{"compound": "ZrMgN2", "space_group": "No. 166", "method": "r²SCAN", "density-of-states mass of the electrons [mₑ]": 1.01, "electron mass in the lightest direction [mₑ]": 0.38, "electron mass in the heaviest direction [mₑ]": 0.41, "electrons' distance to the next band at their edge [eV]": 4.50, "density-of-states mass of the holes [mₑ]": 2.92, "hole mass in the lightest direction [mₑ]": 0.75}
{"compound": "SrLiSb", "space_group": "No. 62", "method": "r²SCAN", "density-of-states mass of the electrons [mₑ]": 0.62, "electron mass in the lightest direction [mₑ]": 0.20, "electron mass in the heaviest direction [mₑ]": 1.27, "electrons' distance to the next band at their edge [eV]": 0.57, "density-of-states mass of the holes [mₑ]": 0.42, "hole mass in the lightest direction [mₑ]": 0.18}
{"compound": "SnBaCs2Te4", "space_group": "No. 121", "method": "r2SCAN+rVV10", "density-of-states mass of the electrons [mₑ]": 0.44, "electron mass in the lightest direction [mₑ]": 0.40, "electron mass in the heaviest direction [mₑ]": 0.51, "electrons' distance to the next band at their edge [eV]": 1.60, "density-of-states mass of the holes [mₑ]": 2.77, "hole mass in the lightest direction [mₑ]": 1.67}
{"compound": "ordered Mg0.5Zn0.5O", "space_group": "No. 141", "method": "r²SCAN", "density-of-states mass of the electrons [mₑ]": 0.302, "electron mass in the lightest direction [mₑ]": 0.304, "electron mass in the heaviest direction [mₑ]": 0.312, "electrons' distance to the next band at their edge [eV]": 3.41, "density-of-states mass of the holes [mₑ]": 5.201, "hole mass in the lightest direction [mₑ]": 0.639}
{"compound": "InLu3O6", "space_group": "No. 206", "method": "r²SCAN", "density-of-states mass of the electrons [mₑ]": 0.35, "electron mass in the lightest direction [mₑ]": 0.36, "electron mass in the heaviest direction [mₑ]": 0.36, "electrons' distance to the next band at their edge [eV]": 2.46, "density-of-states mass of the holes [mₑ]": 14.50, "hole mass in the lightest direction [mₑ]": 6.69}
{"compound": "Si10O19", "space_group": "No. 1", "method": "r²SCAN", "density-of-states mass of the electrons [mₑ]": 1.19, "electron mass in the lightest direction [mₑ]": 0.39, "electrons' distance to the next band at their edge [eV]": 0.69, "density-of-states mass of the holes [mₑ]": 1.29, "hole mass in the lightest direction [mₑ]": 0.38, "holes' distance to the next band at their edge [eV]": 1.41}
{"compound": "monoclinic Zn3B2O6", "method": "r²SCAN", "density-of-states mass of the electrons [mₑ]": 0.45, "electron mass in the lightest direction [mₑ]": 0.44, "electron mass in the heaviest direction [mₑ]": 0.49, "electrons' distance to the next band at their edge [eV]": 1.65, "density-of-states mass of the holes [mₑ]": 3.47, "hole mass in the lightest direction [mₑ]": 1.39}
{"compound": "LuCl3", "space_group": "No. 194", "method": "r2SCAN+D4", "density-of-states mass of the electrons [mₑ]": 0.97, "electrons' least distance to the next band, among the states near their edge [eV]": 0.36, "electron mass in the lightest direction [mₑ]": 0.40, "electron mass in the heaviest direction [mₑ]": 1.62, "electrons' distance to the next band at their edge [eV]": 0.50, "density-of-states mass of the holes [mₑ]": 3.46}